Calculated properties

At the r2SCAN on HSE06 geometries level, the fluorine-arsenic pair (F_i–As_N) in wurtzite GaN [P6_3mc, no. 186] (charge 0, spin 1/2, about Cs symmetry, nucleus: Ga with 4 N at 1.93 to 1.95 Å, 4.5 Å from the atom with the most spin, mean of 2 alike) (remark: this charge is never the stable one; rough, as it's sensitive to the k-mesh; the isotropic part lacks core polarization; in a test radical the isotropic part was over 25% off the all-electron value) shows an isotropic hf interaction constant a of ⁶⁹Ga of -10.1 MHz and an axial hyperfine coupling constant b of ⁶⁹Ga (with A∥ = a + 2b) of 2.13 MHz.

According to PBEsol on HSE06 geometries, the zinc-aluminum pair (Zn_Ga–Al_Ga) in monoclinic Ga2O3 (charge 0, spin 1/2, on the Ga site with 4 O at a mean 1.84 Å and the Ga site with 6 O at a mean 2.00 Å, about C1 symmetry, nucleus: Ga with 4 O at 1.83 to 1.86 Å, 3.22 Å from the atom with the most spin) (remark: the isotropic part lacks core polarization) has an isotropic hf interaction constant a of ⁶⁹Ga of -23.0 MHz and an axial hyperfine coupling constant b of ⁶⁹Ga (with A∥ = a + 2b) of 0.71 MHz.